First-principles data

Crystal  Symmetry  Theory  Remark  Formation energy [eV per atom]
triclinic Be<sub>4</sub>Zn<sub>3</sub>CdSe<sub>8</sub>  P1, No. 1  GGA-PBEsol  -  -0.7
tetragonal Al<sub>2</sub>BP<sub>3</sub>  I-4m2, No. 119  GGA-PBEsol  -  -0.3
trigonal RbLiZnO<sub>2</sub>  P3m1, No. 156  MACE-MPA-0 (machine-learned potential)  -  -1.5
cubic Au<sub>4</sub>Mg<sub>3</sub>In<sub>5</sub>  P-43m, No. 215  OFR2  -  -0.4
orthorhombic Cs<sub>2</sub>Rb<sub>2</sub>K<sub>3</sub>NaS<sub>4</sub>  Fmm2, No. 42  DFT-LDA  -  -1.3
tetragonal TaMoIr<sub>2</sub>  I-4m2, No. 119  r2SCAN meta-GGA  -  -0.4
Sc2Ge2Se7  C2/m  r2SCAN meta-GGA  -  -0.8
rhombohedral MgTaI<sub>4</sub>  R-3m, No. 166  DFT-LDA  doubtful: it includes the strain energy of another functional's geometry  -0.8